First-principles data

The (211) surface of ZrNiIr in Imma (no spin) was studied in DFT (r2SCAN), where its specific surface energy equals 2.2 J m⁻².